First-principles data

Compound	System	Method	Remark	Result
α-cristobalite SiO2(101) with 4.9 Q³ silanols/nm²	O atom (in C4H10AlO4; bonded to 2 O) of the adsorbed product of the step O-AlMe(OiPr)* + O3 → O-AlMe(OCMe2-OOOH)* (earlier: AlMe2(OiPr) monomer binds at O-H and loses Me as CH4), surface coverage 0.61 nm⁻²	r2SCAN ΔSCF on r2SCAN+rVV10 geometries	not checked against measurements; the product may have lower forms; less sure, as electrons probably drifted into a level that the hole pulls down	core-level O 1s binding-energy shift (relative to O bonded to 2 O in gaseous O3) -7.01 eV; final-state (screening) part of the O 1s shift (relative to O bonded to 2 O in gaseous O3) -2.06 eV
the reaction Mo(N(CH3)2)4* + H* → Mo(N(CH3)2)3* + HN(CH3)2* on Mo/N-terminated β-Mo2N(001)	-	harmonic transition-state theory on optB88-vdW//rev-vdW-DF2	the same calculation in rev-vdW-DF2 missed its lab check on barriers; a lower path, on which other bonds change too, may exist	log10 of the forward rate constant in s⁻¹ (200 °C, per site at unit coverages) 0.6; log10 of the forward rate constant in s⁻¹ (300 °C, per site at unit coverages) 2.9; log10 of the forward rate constant in s⁻¹ (400 °C, per site at unit coverages) 4.5; log10 of the backward rate constant in s⁻¹ (300 °C, per site at unit coverages) -9.5
gaseous P4	name: tetraphosphorus	ωB97M-V//ωB97X-D3(BJ)	-	P 3p share of the orbital emptied by vertical ionization 97 %; root-mean-square radius of the orbital emptied by vertical ionization 1.8 Å
nitrogen substituting for oxygen in amorphous InGaZnO4	O site, original bond lengths 1.91 Å (Zn) and 2.16, 2.16, 2.29 Å (In), Fermi energy at the CBM, relative to ½N2 and ½O2	r²SCAN	a learned potential made the glass; not checked against measurements, and a related check on crystals missed; one site in one model	formation energy (charge +1) 6.20 eV; formation energy (charge -1) 4.23 eV
single gas-phase pair of neutral He and Y atoms	lowest-lying state found, measured from the free-atom dissociation limit	scalar-relativistic CCSD(T)	not checked against measurements	interaction energy (3.5 Å apart) 0.055 eV
amorphous oxide with a metal composition of In:Ga:Zn = 1:1:2	In atom (bonded to 6 O; 3.51 Å from the defect) at an O vacancy (charge 0; the missing O was bonded to 2 Ga and 1 Zn; nearest metals Ga at 1.4 Å, Ga at 1.4 Å, Zn at 2.1 Å, In at 3.1 Å and Zn at 3.2 Å)	r²SCAN	such values missed their lab check, which had only other elements; a learned potential made the glass	quadrupole coupling C_Q of ¹¹⁵In 190 MHz; field-gradient asymmetry η 0.31
bcc-Mo(110)/F/fcc-Cu(111) heterostructure with fluorine at an areal density of 7.8 atoms/nm²	sequence from the lowest layer up, 11:14 near-coincidence of surface cells, strains within 1.7%, 4° rotation between one crystal's close-packed rows and the next's	r²SCAN	this method missed its lab check; an idealized interface	work of separation (at the weakest cut) 1.74 J/m²
alpha-Si3N4	H atom occupying a N lattice site, Wyckoff 2a site, 3-fold coordinated by Si, mean neighbour distance 1.73 Å	r²SCAN	-	Bader charge of the H atom (defect charge +2) -0.67 e; Bader charge of the H atom (defect charge 0) -0.78 e; Bader charge of the H atom (defect charge -1) -0.82 e; Bader charge of the H atom (defect charge -2) -0.77 e; Bader charge of the H atom (defect charge -4) -0.76 e